Computed values

Crystal; Symmetry; Method; K0 [GPa]
RaPdCl6; R-3m, #166; PBEsol; 25